{"compound": "germanium (100) surface, 2×1 dimer reconstruction, with one hydrogen atom on each dimer atom", "system": "reaction Ge-H* + SiH2Cl2 → Ge-Cl* + SiH3Cl, 1.28 nm² cell", "method": "rev-vdW-DF2//r2SCAN+rVV10", "remark": "r2SCAN+rVV10 missed its lab check on barriers", "activation barrier (from the adsorbed state) [eV]": 1.16, "transition-state energy (relative to the separated reactants) [eV]": 0.90}
{"compound": "cyclo[CH(CH3)CH2CH2CH2CH2]* → cyclo[C(CH3)CH2CH2CH2CH2]* + H* on Ir(111)", "method": "harmonic transition-state theory on optB88-vdW//rev-vdW-DF2", "remark": "the same calculation in rev-vdW-DF2 missed its lab check on barriers", "log10 of the forward rate constant in s⁻¹ (200 °C)": 3.7, "log10 of the forward rate constant in s⁻¹ (300 °C)": 5.2, "log10 of the forward rate constant in s⁻¹ (400 °C)": 6.3, "log10 of the backward rate constant in s⁻¹ (300 °C, per site at unit coverages)": 6.2, "log10 of the reaction probability per collision from the gas (300 °C)": -3.8}
{"compound": "wurtzite-structure Ga0.75Sc0.25N with 33.3% of its cation sites occupied by Al", "system": "stress-free, one quasi-random Ga20Al16Sc12N48 cell, lowest unconstrained path found for polarization reversal in 48 formula units", "method": "r2SCAN", "remark": "not checked against measurements", "switching barrier [meV per formula unit]": 82.8}
{"compound": "zinc-blende InP", "space_group": "F-43m", "system": "As on In's site", "method": "r2SCAN+rVV10 with HSE06 band edges", "highest stable charge [e]": 2, "lowest stable charge [e]": 0.00}
{"compound": "RbAu5", "space_group": "P6/mmm, No. 191", "system": "r2SCAN structure", "method": "HSE06 + Boltzmann transport with a constant mean free path", "remark": "the same calculation in r2SCAN missed its lab check", "apparent carrier density from the size of the mean Hall coefficient at 295 K [×10²² cm⁻³]": 3.16, "Hall mobility at 295 K per nm of mean free path [cm²/(V s)]": 1.04}
{"compound": "Ti(OH)4(H2O)2 + C2H5NO2 = Ti(C2H4NO2)(OH)3(H2O) + 2 H2O (aqueous)", "system": "ligand, in any protonation state: acetohydroxamate", "method": "PBE0-D3(BJ)/SMD//B3LYP-D4 with no outer waters", "remark": "not checked against measurements, and ωB97M-V/SMD's mean absolute error on binding constants is 8.1 log units", "log10 of the equilibrium constant at 25 °C": 11.6}
{"compound": "Ta/1T-PtSe2 monolayer with one upper-face Se monovacancy (one Ta atom, no substrate)", "method": "RPBE on r2SCAN+rVV10 geometries", "remark": "the same calculation in r2SCAN+rVV10 missed its lab check; a lower state that displaces an atom of the sheet isn't counted; a site away from the opening is lower", "binding energy (at its deepest site, against the free atom, positive if bound) [eV]": 6.65}
{"compound": "P21/c Hf0.5Zr0.5O2", "system": "clamped to the polar phase's (001) plane at +3% biaxial strain, in its own lowest orientation, one quasi-random Hf16Zr16O64 cell", "method": "PBEsol", "remark": "not checked against measurements", "energy relative to the polar Pca21 film [meV per formula unit]": -121.2}
{"compound": "InGaZnO4 in a low-density amorphous state at 4.75 g/cm³", "system": "In atom (bonded to 4 O and 1 H; to 5 O without the defect; 1.91 Å from the defect) at an O vacancy holding one H (charge -1; as H on metal; the missing O was bonded to 2 In and 1 Ga; nearest metals Ga at 1.7 Å, In at 1.9 Å, Ga at 3.3 Å, Zn at 3.6 Å and In at 3.7 Å)", "method": "r2SCAN", "remark": "not checked against measurements; a learned potential made the glass; it may ionize in a larger cell; metals trap two of the electrons, and in HSE06 such forms are almost never as stable as charge +1; without the cell's charged background, about 0.2 eV higher per unit of positive charge; with the core hole its sign may differ", "initial-state In 1s binding-energy shift (relative to its element's mean in the defect-free film) [eV]": 0.09, "initial-state In 1s binding-energy shift (relative to the same atom without the defect) [eV]": 0.37}
{"compound": "Mo", "space_group": "Im-3m", "system": "in tension along [221], other stresses relaxed", "method": "r2SCAN", "transverse strain (perpendicular to the load and to [1-10], at 15% tensile strain) [%]": -4.1, "transverse strain (perpendicular to the load and to [1-10], at 17.5% tensile strain) [%]": -4.9, "transverse strain (perpendicular to the load and to [1-10], at 20% tensile strain) [%]": -5.7}
{"compound": "baddeleyite-type hafnium dioxide", "system": "Co_i, charge +3, spin 1, about Ci symmetry, nucleus: Hf with 7 O at 2.01 to 2.30 Å, 4.72 Å from the atom with the most spin, mean of 2 alike", "method": "HSE06", "remark": "hardly checked against measurements for such a metal; the isotropic part lacks core polarization", "isotropic ¹⁷⁷Hf hyperfine coupling a [MHz]": 0.95, "axial ¹⁷⁷Hf hyperfine coupling b (A∥ = a + 2b) [MHz]": 0.34}
{"compound": "N2H4 on OH/H-terminated Si(100)-(2×1), one of each per dimer, with the OH groups all on one side of the dimer row", "system": "coverage 0.85 per nm², intact", "method": "r2SCAN+rVV10", "net Bader charge on the adsorbate [e]": 0.10, "vacuum level shift on adsorption [eV]": -0.58}
{"compound": "hydrogenated amorphous silicon carbonitride (a-SiCN:H, 39 at.% H, Si36N22C28H54 cell)", "system": "reaction Si-CH3 + H2O → Si-OH + CH4 of one molecule with one Si-CH3 bond, at one 1.87 Å bond picked for a low transition state, with the attacked Si bonded to 2 N and 2 C, and the leaving C to 3 H and 1 Si at angles of 109°, 110° and 114° to the bond", "method": "r2SCAN+rVV10", "remark": "this method missed its lab check on reaction energies; the glass is a bond-switching model", "free energy of reaction (each gas at 1 bar, with the by-product removed to the gas, 25 °C) [eV]": -1.43, "free energy of reaction (each gas at 1 bar, with the by-product removed to the gas, 400 °C) [eV]": -1.38, "free energy of reaction (each gas at 1 bar, with the by-product removed to the gas, 900 °C) [eV]": -1.29}
{"compound": "nickel disilicide (NiSi2)", "system": "type-B ledge (close-packed, with a triangular microfacet as its riser) on the (111)-oriented surface, fluorite structure, unreconstructed, terrace ending in a whole Si-Ni-Si layer, one layer high, from the vicinal (221) surface with terraces 11.0 Å wide, second lowest-energy edge termination in PBEsol at midway chemical potentials, whose least coordinated atom is Ni with 4 neighbours, with 1 fewer Si atom per period than the crystal and its terraces would have", "method": "LDA on rescaled PBEsol geometries", "remark": "rough, as it depends on the slab's thickness; such dipoles came out smaller than the few measured ones", "step dipole moment per period (positive if it lowers the work function) [D]": -0.216}
{"compound": "IrI3(ads) → IrI2(ads) + I(ads) on Si-terminated IrSi(011) (axes b < a < c)", "method": "harmonic transition-state theory on rev-vdW-DF2", "remark": "this method missed its lab check on barriers", "log10 of the forward rate constant in s⁻¹ (200 °C)": 8.2, "log10 of the forward rate constant in s⁻¹ (300 °C)": 8.9, "log10 of the forward rate constant in s⁻¹ (400 °C)": 9.4, "log10 of the backward rate constant in s⁻¹ (300 °C, per site at unit coverages)": 5.0}
{"compound": "S in place of one Al atom 2.5 Å below the Al/Sc-terminated Al3Sc(111) surface", "method": "BEEF-vdW on rescaled rev-vdW-DF2 geometries", "remark": "the same calculation in rev-vdW-DF2 missed its lab check on pure metals", "substitution energy (S taken from gaseous H2S minus H2, Al returned to solid Al) [eV]": -0.04, "segregation energy (from the like site 4.9 Å deep, negative if this site is favored) [eV]": -0.40}
{"compound": "amorphous In-Ga-Zn oxide (In:Ga:Zn = 2:2:1)", "system": "O atom (neighbours Ga at 1.88 Å (which has 5 O), In at 2.09 Å (5 O), In at 2.23 Å (6 O)), defect-free, quenched sample 1", "method": "HSE06 ΔSCF on r2SCAN geometries", "remark": "not checked against measurements; a learned potential made the glass", "core-level O 1s binding-energy shift (relative to its element's mean in the defect-free film) [eV]": -0.44}
{"compound": "the aqueous equilibrium [Ce(H2O)8]³⁺ + HO2⁻ ⇌ [Ce(HO2)(H2O)6]²⁺ + 2 H2O", "system": "ligand, in any protonation state: peroxide", "method": "r2SCAN-D4/SMD//B3LYP-D4 with no outer waters", "remark": "the same calculation in ωB97M-V/SMD missed its lab check; the method's mean absolute error on like measurements is 8.8 log units; Ce's f orbital was held fixed, which can move it by several kJ/mol", "log10 of the binding constant at 25 °C": 16.1}
{"compound": "O dangling bond (one Hf back-bond) near the a-HfO2/1L-MoS2 interface", "system": "2.0 Å into the amorphous HfO2 from interface 1", "method": "HSE06+D3(BJ)", "remark": "one site in one model", "net spin moment (charge state -1) [μB]": 0.00, "length of the O atom's shortest bond, to Hf (charge state -1) [Å]": 1.886, "intrinsic atomic orbital (IAO) charge of the O atom (charge state -1) [e]": -0.73}
{"compound": "OSG (SiCOH) with two methyl groups per three Si atoms (modeled as Si27C18O45H54)", "system": "reaction Si-CH3 + H2 → Si-H + CH4 of one molecule with one Si-CH3 bond, at one 1.84 Å bond picked for a low transition state, with the attacked Si bonded to 3 O and 1 C, and the leaving C to 3 H and 1 Si at angles of 110°, 111° and 112° to the bond", "method": "r2SCAN+rVV10", "remark": "the glass is a bond-switching model", "zero-point correction to the energy of the molecule beside the bond before it reacts (relative to the free gas and the empty glass) [eV]": 0.04, "zero-point correction to the reaction energy (from the free gas and the empty glass, with the by-product removed to the gas) [eV]": 0.18}
{"compound": "gas-phase abstraction Ru(CH3)Cp(CO)2 + H → Ru(CH2)Cp(CO)2 + H2", "method": "ωB97M-V//ωB97X-D3(BJ)", "remark": "this method missed its lab check on activation energies", "activation enthalpy at 298 K (from separated reactants, doublet path) [kJ/mol]": 24.1}
{"compound": "gas-phase dissociative ionization e⁻ + GaMe2(NH2) → GaMe(NH2)⁺ + CH3 + 2 e⁻", "method": "CCSD(T)//ωB97X-D3(BJ)", "remark": "not checked against measurements", "thermochemical threshold energy at 0 K [eV]": 9.62}
{"compound": "amorphous Ta2O5 surface bearing 4.7 OH groups per nm²", "system": "H2O adsorbed on a full inhibitor layer of acetylacetone (enol) (bound by Hacac + OH* → C5H7O2* + H2O; 3.1 per nm²), 1.27 nm² cell, gas at 10 Pa", "method": "transition-state theory on ωB97M-V//r2SCAN+rVV10", "remark": "r2SCAN+rVV10 missed its lab check on layers' densities and losses; one patch of a glass that a learned potential made; the slab has a lower form", "log10 of the equilibrium fractional coverage by the intact molecule, ignoring reactions (250 °C)": -6.7}
{"compound": "amorphous SiO2 with 4.1 OH per nm²", "system": "C atom (in a molecule with no bond to the surface; bonded to O and Ru; C-O 1.14 Å, C-Ru 1.93 Å; one of 2 alike) of intact adsorbed tricarbonyl(1,3-cyclohexadiene)ruthenium, coverage 0.69 per nm²", "method": "r2SCAN on r2SCAN+rVV10 geometries", "remark": "one small patch, and a learned potential made the glass; the surface is metastable, as it has a lower form", "Bader charge of C (ground state) [e]": 1.01, "Bader charge of C (with the core hole, counting its charge) [e]": 0.45, "adsorbate's gain of Bader electrons with the core hole (which overstates the charge transfer)": 0.06}
{"compound": "Ti(NMe2)4 adsorbed on hydroxylated anatase TiO2(001), with 4.7 terminal OH per nm²", "system": "coverage 0.78 per nm², reacted: TiC8H25N4 (with H from the surface, on O)", "method": "rev-vdW-DF2//r2SCAN+rVV10", "remark": "not checked against measurements; the real surface's reconstruction is left out; other products may be lower", "reactive adsorption energy from the gas (negative if exothermic) [eV]": -1.89}
{"compound": "alpha-Al2O3", "space_group": "R-3c", "system": "Cu on Al's site, charge +1, spin 1/2, about C1 symmetry, nucleus: O with 3 Al at 1.85 to 1.97 Å and 1 Cu at 1.94 Å, 1.94 Å from the atom with the most spin", "method": "DD-PBE0 on HSE06 geometries", "isotropic ¹⁷O hyperfine coupling a [MHz]": -47.6, "axial ¹⁷O hyperfine coupling b (A∥ = a + 2b) [MHz]": -27.1, "quadrupole coupling eQVzz/h of ¹⁷O [MHz]": -5.33, "net spin on the atom (in its Voronoi cell) [electrons]": 0.152}
{"compound": "the reaction CH2CH* → C2H2* + H* on Ru(0001)", "method": "harmonic transition-state theory on rev-vdW-DF2", "remark": "this method missed its lab check on barriers", "log10 of the forward rate constant in s⁻¹ (200 °C)": 9.8, "log10 of the forward rate constant in s⁻¹ (300 °C)": 10.4, "log10 of the forward rate constant in s⁻¹ (400 °C)": 10.8, "log10 of the backward rate constant in s⁻¹ (300 °C, per site at unit coverages)": 4.7}
{"compound": "wurtzite AlN", "space_group": "P63mc", "system": "Zr on Al's site, charge +1, atom: Al with 4 N at 1.88 to 1.96 Å, 4.9 Å from the defect", "method": "r2SCAN ΔSCF", "remark": "such values missed their lab check, which had only other elements", "core-level Al 2p binding-energy shift (relative to the perfect crystal) [eV]": 0.58, "initial-state part of the Al 2p shift (relative to the perfect crystal) [eV]": 0.61, "final-state (screening) part of the Al 2p shift (relative to the perfect crystal) [eV]": -0.03}
{"compound": "gas-phase reaction Ga(NMe2)2(OiPr) → Ga(NMe2)2 + OiPr", "method": "PBE0-D3(BJ)", "remark": "not checked against measurements", "bond dissociation enthalpy at 298 K [kJ/mol]": 362.0, "reaction entropy at 298 K and 1 bar [J/(mol K)]": 188}
{"compound": "N(CH3)3(ads) on Pt(111)", "system": "1.29 nm² cell", "method": "rev-vdW-DF2", "work function (3.1 per nm²) [eV]": 3.29, "mean Bader charge per adsorbate (3.1 per nm²) [e]": 0.13}
{"compound": "zinc-blende gallium(III) phosphide", "space_group": "F-43m, No. 216", "system": "P_i, in its lowest form at each charge", "method": "r2SCAN", "remark": "not checked against measurements", "lowest principal value of the elastic dipole (positive if it expands the crystal) (charge -1, Fermi level at the valence band top) [eV]": 8.1, "middle principal value of the elastic dipole (positive if it expands the crystal) (charge -1, Fermi level at the valence band top) [eV]": 11.2, "highest principal value of the elastic dipole (positive if it expands the crystal) (charge -1, Fermi level at the valence band top) [eV]": 18.2}
{"compound": "EtSH adsorbed on amorphous Si2N2O with 1.7 NH2, 3.4 OH and 3.4 NH per nm²", "system": "coverage 0.85 per nm², intact", "method": "RPBE-D3//r2SCAN+rVV10", "remark": "not checked against measurements; one small patch, and a learned potential made the glass; the surface is metastable, as it has a lower form", "adsorption energy (negative if bound) [eV]": -0.57}